formula, space group, method, DOS at the Fermi level [per eV per atom]
LaAu2GaAl, P4/nmm, r2SCAN, 0.53